{"formula": "LiAg3I4", "sg": "I-42m", "case": "+1% biaxial strain in the (001) plane", "xc": "r²SCAN", "strain energy [meV/atom]": 0.302, "average in-plane stress (tensile positive) [GPa]": 0.137}
{"formula": "Zr4SbC2As", "sg": "P-6m2", "xc": "GGA-PBEsol", "bulk modulus B [GPa]": 157}
{"formula": "Ta₄CSb₂P", "sg": "P3̄m1, No. 164", "xc": "GGA-PBEsol", "elastic constant C33 [GPa]": 258.5, "elastic constant C44 [GPa]": 104.3, "Poisson's ratio from the Hill-averaged bulk and shear moduli": 0.309, "longitudinal sound velocity v_l (polycrystalline) [km/s]": 4.678, "polycrystalline shear wave velocity [km/s]": 2.458, "Debye characteristic temperature from elastic data [K]": 318.9}
{"formula": "MgCdZn2Se2S2", "sg": "C2", "xc": "GGA-PBEsol", "computed minimum vertical band gap [eV]": 1.608}